Calculated properties

trigonal CsRbLiInH₆ (space group P3m1) was studied in GGA-PBEsol (remark: without LO-TO splitting), where its highest Γ-point phonon frequency equals 1328 cm⁻¹.
orthorhombic PdSi₂ (space group Pnnm) was studied in r²SCAN (remark: without LO-TO splitting), where its highest Γ-point phonon frequency equals 439 cm⁻¹.
Sn3S5Se (space group P31m) (+0.75% biaxial strain in the (0001) plane) was studied in r2SCAN+D3(BJ) (remark: without LO-TO splitting), where its highest Γ-point phonon frequency equals 330 cm⁻¹.
MgCd2HgS4 (space group Pm) (-2.4% uniaxial strain along [001]) was studied in GGA-PBEsol (remark: without LO-TO splitting), where its highest Γ-point phonon frequency equals 341 cm⁻¹.